Crystal	Symmetry	Functional	BSE-calculated cross-section σ at the first peak of the carbon K-edge NEXAFS spectrum [Mb]
CIF3	Cmce	the Bethe-Salpeter equation for an X-ray absorption spectrum (on r2SCAN's bands)	5.30